{"compound": "Li3B3Te2O12", "space_group": "Ia-3d", "method": "DFT (r2SCAN)", "mass density [g/cc]": 4.80, "formation energy ΔE_cp relative to the most competing phases [meV/atom]": 76, "cohesive energy of the solid [eV per atom]": 4.96}